Computed values

a collision-limit estimate on CCSD(T)//PBE0-D3(BJ) predicts that the gas-phase reaction BiMe2(SH) → BiMe2 + SH (remark: not checked against measurements) has a log10 of an upper bound on the high-pressure rate constant in s⁻¹ (200 °C) of -9.6, a log10 of an upper bound on the high-pressure rate constant in s⁻¹ (300 °C) of -4.9 and a log10 of an upper bound on the high-pressure rate constant in s⁻¹ (400 °C) of -1.6.
a collision-limit estimate on ωB97M-V//PBE0-D3(BJ) predicts that the gas-phase reaction WOF4 → WOF3 + F (remark: not checked against measurements) has a log10 of an upper bound on the high-pressure rate constant in s⁻¹ (200 °C) of -39.7, a log10 of an upper bound on the high-pressure rate constant in s⁻¹ (300 °C) of -29.6 and a log10 of an upper bound on the high-pressure rate constant in s⁻¹ (400 °C) of -22.5.
a collision-limit estimate on ωB97M(2)//PBE0-D3(BJ) gives the gas-phase reaction Li(acnac) → Li + acnac (acnac: 4-methylamino-3-penten-2-onato) (remark: not checked against measurements) a log10 of an upper bound on the high-pressure rate constant in s⁻¹ (200 °C) of -30.3, a log10 of an upper bound on the high-pressure rate constant in s⁻¹ (300 °C) of -22.1 and a log10 of an upper bound on the high-pressure rate constant in s⁻¹ (400 °C) of -16.3.
a collision-limit estimate on PBE0-D3(BJ) gives the gas-phase reaction In(OtBu) → In + OtBu (remark: not checked against measurements; spin-orbit coupling is treated only roughly) a log10 of an upper bound on the high-pressure rate constant in s⁻¹ (200 °C) of -20.0, a log10 of an upper bound on the high-pressure rate constant in s⁻¹ (300 °C) of -13.7 and a log10 of an upper bound on the high-pressure rate constant in s⁻¹ (400 °C) of -9.2.
a collision-limit estimate on r2SCAN-D4//PBE0-D3(BJ) predicts that the gas-phase reaction AsCl2Br → AsCl2 + Br (remark: not checked against measurements) has a log10 of an upper bound on the high-pressure rate constant in s⁻¹ (200 °C) of -11.6, a log10 of an upper bound on the high-pressure rate constant in s⁻¹ (300 °C) of -6.7 and a log10 of an upper bound on the high-pressure rate constant in s⁻¹ (400 °C) of -3.3.
a collision-limit estimate on ωB97M-V//PBE0-D3(BJ) predicts that the gas-phase reaction [ZrMe4]2 → 2 ZrMe4 (remark: not checked against measurements; at the collision or kT/h limit) has a log10 of an upper bound on the high-pressure rate constant in s⁻¹ (200 °C) of 13.0.
a collision-limit estimate on PBE0-D3(BJ) predicts that the gas-phase reaction LaCp2H → LaCp2 + H (remark: not checked against measurements) has a log10 of an upper bound on the high-pressure rate constant in s⁻¹ (200 °C) of -14.7, a log10 of an upper bound on the high-pressure rate constant in s⁻¹ (300 °C) of -9.4 and a log10 of an upper bound on the high-pressure rate constant in s⁻¹ (400 °C) of -5.7.
a collision-limit estimate on PBE0-D3(BJ) gives the gas-phase reaction GaH2(iBu) → GaH2 + iBu (remark: not checked against measurements) a log10 of an upper bound on the high-pressure rate constant in s⁻¹ (200 °C) of -13.0, a log10 of an upper bound on the high-pressure rate constant in s⁻¹ (300 °C) of -7.5 and a log10 of an upper bound on the high-pressure rate constant in s⁻¹ (400 °C) of -3.5.